Calculated properties

WSn<sub>4</sub>C<sub>5</sub> (P3m1) / r2SCAN+rVV10 / density of states within about 0.2 eV of the Fermi level: 0.216 states/eV per atom
YSc6InN8 (C2/m), +1% biaxial strain in the (001) plane / r2SCAN meta-GGA / volume: 12 Å³/atom
InAl<sub>5</sub>As<sub>3</sub>Sb<sub>3</sub> (P3m1) / MS1 / hole mass (harmonic mean over directions): 0.232 m_e
Pb3SnSe3Te (Amm2), -3% biaxial strain in the (001) plane / TASK / median energy of the optical transitions: 3.094 eV
MgZrF<sub>6</sub> (P4/mmm), +2.4% (001) biaxial strain / OFR2 / energy relative to the unstrained cell: 14.24 meV/atom / mean in-plane stress, positive in tension: 5.372 GPa
ZrNi<sub>5</sub>As (P4/mmm) / vdW-DF2 / volume: 15 Å³/atom
Ni9SbSn2 (P4/mmm) / MACE-MPA-0 (machine-learned potential) / elastic constant C44: 94.97 GPa / Poisson's ratio (Hill average): 0.299 / longitudinal speed of sound in a polycrystal: 5.362 km/s / transverse speed of sound in a polycrystal: 2.872 km/s / elastic Debye temperature: 407.2 K
Si<sub>2</sub>H<sub>6</sub>Cl<sub>5</sub>SeTa (Cmc2<sub>1</sub>) / rVV10 / volume: 19 Å³/atom
Sc2In2AlN5 (R3m), R3m order with 12% unlike pairs / DFT (PBEsol) / hole mass (harmonic mean over directions): 0.595 m_e / energy relative to the R-3m order with 0% unlike pairs: 5.854 meV/atom
KNa2PO4 (I-42m) / MACE-MPA-0 (machine-learned potential) / lowest optical phonon at the zone centre (negative if imaginary): 95.32 cm⁻¹
TaNb2Si2 (P4/mbm), -0.8% biaxial strain in the (110) plane / PBEsol+DMFT / largest lasting moment of a d shell in the paramagnet: 0.057 μB / largest instantaneous moment of a d shell: 1.704 μB / mass enhancement of the quasiparticles: 1.046
Fe2PtPdNi2 (P4/mmm) / PET-OMat-S (machine-learned potential) / volume: 13 Å³/atom